Compound  Symmetry  Functional  Calculated minimum direct band gap [eV]
Cs4PbSe3  Amm2, #38  PBE  1.83